First-principles data

formula, symmetry, method, result
MgNiB4, Cmmm, r2SCAN, interband ε2 (3 eV) 11; interband ε2 (5 eV) 6.9
intermetallic Fe₃Pt₁₂Cu, "P4/mmm, No. 123", r2SCAN, energy of formation -0.26 eV per atom
Y2TiIr4Si3, P-4m2, r2SCAN, mean interband ε2 from 800 to 2500 nm 26
Cr3CoIr12, P4/mmm, r2SCAN, magnetisation 0.085 T; spin polarisation at Fermi level 30 %